SnCdCuAgSe$_{4}$ (space group I$\bar{4}$) was studied in r²SCAN+rVV10, where its nearest-neighbour bond length d(Cu–Se) equals 2.42 Å, its nearest-neighbour bond length d(Sn–Se) equals 2.58 Å, its nearest-neighbour bond length d(Ag–Se) equals 2.62 Å and its nearest-neighbour bond length d(Cd–Se) equals 2.64 Å. Within r²SCAN, FeSi$_{2}$ (space group P4/mmm) is found to have a closest Si–Si contact distance of 2.34 Å and a nearest-neighbour bond length d(Fe–Si) of 2.35 Å. LiOH·H$_{2}$O (space group C2/m) was studied in r²SCAN+rVV10, where its nearest-neighbour bond length d(O–H) equals 0.97 Å and its nearest-neighbour bond length d(Li–O) equals 1.95 Å. Within r²SCAN, AcOCl (space group P4/nmm) is found to have a nearest-neighbour bond length d(Ac–O) of 2.48 Å and a nearest-neighbour bond length d(Ac–Cl) of 3.24 Å. UAuRbTe$_{3}$ (space group Cmcm) was studied in r²SCAN+rVV10, where its nearest-neighbour bond length d(Au–Te) equals 2.73 Å, its nearest-neighbour bond length d(U–Te) equals 3.06 Å and its nearest-neighbour bond length d(Rb–Te) equals 3.66 Å. CaGaF5 (space group C2/c) was studied in r²SCAN, where its nearest-neighbour bond length d(Ga–F) equals 1.84 Å and its nearest-neighbour bond length d(Ca–F) equals 2.21 Å. Within r²SCAN, SnYF$_{7}$ (space group P2$_{1}$/c) is found to have a nearest-neighbour bond length d(Sn–F) of 1.96 Å and a nearest-neighbour bond length d(Y–F) of 2.17 Å. Within r²SCAN+rVV10, PuI$_{3}$ (space group Cmcm) is found to have a nearest-neighbour bond length d(Pu–I) of 3.12 Å. Mn$_{3}$O$_{4}$ (space group I4$_{1}$/amd) was studied in r²SCAN+U, where its nearest-neighbour bond length d(Mn–O) equals 1.94 Å. Al$_{12}$CaSi$_{4}$O$_{27}$ (space group P$\bar{3}$) was studied in r²SCAN, where its nearest-neighbour bond length d(Si–O) equals 1.62 Å, its nearest-neighbour bond length d(Al–O) equals 1.78 Å and its nearest-neighbour bond length d(Ca–O) equals 2.56 Å. ErVO3 (space group Pnma) was studied in r²SCAN+U, where its nearest-neighbour bond length d(V–O) equals 1.98 Å and its nearest-neighbour bond length d(Er–O) equals 2.22 Å. Within r²SCAN, CaH$_{2}$P$_{2}$O$_{7}$ (space group C2/c) is found to have a nearest-neighbour bond length d(H–O) of 1.01 Å, a nearest-neighbour bond length d(P–O) of 1.48 Å and a nearest-neighbour bond length d(Ca–O) of 2.24 Å. ZnCN$_{2}$ (space group R$\bar{3}$m) was studied in r²SCAN, where its nearest-neighbour bond length d(C–N) equals 1.23 Å and its nearest-neighbour bond length d(Zn–N) equals 2.17 Å. Within r²SCAN, RhAgS$_{2}$ (space group P2$_{1}$/m) is found to have a nearest-neighbour bond length d(Rh–S) of 2.36 Å and a nearest-neighbour bond length d(Ag–S) of 2.38 Å. Within r²SCAN, Zr$_{2}$La$_{2}$O$_{7}$ (space group C2/m) is found to have a nearest-neighbour bond length d(Zr–O) of 1.98 Å and a nearest-neighbour bond length d(La–O) of 2.35 Å. MgCd3O4 (space group P-43m) was studied in r²SCAN, where its nearest-neighbour bond length d(Mg–O) equals 1.98 Å and its nearest-neighbour bond length d(Cd–O) equals 2.20 Å.